| Formula | Space group | Case | Theory | Result |
|---|---|---|---|---|
| Zn2AlGa3O8 | R-3m | - | M06-SX | theoretical band gap 5.18 eV |
| Pb5Se3Te2 | Immm | at 1 GPa | HSE06 hybrid DFT | theoretical smallest direct gap 0.732 eV |
| In4BNP4 | Cm | - | PET-OMAD-S (machine-learned potential) | elastic Debye temperature 335.5 K |
| orthorhombic barium titanate | - | +3.38% shear, axes [100] and [001] | r2SCAN meta-GGA | mean distance to the nearest neighbour 2.046 Å; shortest distance from Ba to its first shell of neighbours 2.766 Å; longest distance from Ba to its first shell of neighbours 2.984 Å |
| V$_2$Nb$_3$HfN$_6$ | #156 | - | GGA-PBEsol | formation energy -1.31 eV/atom |
| Au$_2$Mg$_2$Ba | #139 | - | DFT-LDA | volume 23.5 Å³/atom |
| arsenic triselenide (As$_2$Se$_3$) | #164 | +2.4% biaxial (0001) strain at constant perpendicular cell length | r2SCAN+D3(BJ) | lowest optical phonon at the zone centre (negative if imaginary) -51.43 cm⁻¹ |
| Rh$_5$Nb | #65 | (001) in-plane biaxial strain of -2.4% | HSE06 hybrid DFT | volume 13.7 Å³/atom |
| InAuTe$_4$ | #12 | (001) in-plane biaxial strain of -3% | r2SCAN meta-GGA | density of states within about 0.2 eV of the Fermi level 0.378 states/eV per atom; energy relative to the unstrained cell 10.77 meV/atom; mean in-plane stress, positive in tension -1.641 GPa |
| YCoF6 | R-3 | - | MACE-MPA-0 (machine-learned potential) | volume 17.0 Å³/atom |
| Cs2AgGaCl6 | Fm-3m | - | r2SCAN meta-GGA | lowest optical phonon at the zone centre (negative if imaginary) 54.82 cm⁻¹; mean lattice thermal conductivity at 300 K 0.684 W/(m K); mean lattice thermal conductivity at 300 K with a single isotope of each element 0.686 W/(m K) |
| InAl2NSb2 | Cm | - | r2SCAN+SOC | density of states within about 0.2 eV of the Fermi level 0.226 states/eV per atom |
| potassium (K) | #229 | +2% biaxial (001) strain at constant perpendicular cell length | MACE-MPA-0 (machine-learned potential) | energy relative to the unstrained cell 1.675 meV/atom; mean in-plane stress, positive in tension 0.167 GPa |
| ZnAu$_3$Ag$_2$ | #123 | using the Ag$_2$Pd$_3$Zn cell parameters | PET-OMat-S (machine-learned potential) | lowest optical phonon at the zone centre (negative if imaginary) 64.44 cm⁻¹ |
| Zn$_5$Mo | #65 | - | r2SCAN meta-GGA | bulk modulus 129 GPa |
| Ni$_2$RuFeY$_4$ | #139 | (110) in-plane biaxial strain of -0.75% | r2SCAN meta-GGA | density of states within about 0.2 eV of the Fermi level 0.389 states/eV per atom; energy relative to the unstrained cell 1.349 meV/atom; mean in-plane stress, positive in tension -1.552 GPa |